{"formula": "cubic SrTiO₃", "case": "ε = +2.4% along [111], all other strain components zero", "xc": "DFT-PBEsol", "theoretical electronic band gap [eV]": 1.76, "lab value": "unstrained SrTiO3 (Pm-3m): band gap = 3.2 eV (bulk)"}
{"formula": "In₂PBr", "sg": "P6̄m2", "xc": "MACE-MPA-0 (machine-learned potential)", "remark": "doubtful: it includes the strain energy of another functional's geometry", "formation energy from the elements [eV/atom]": -0.23}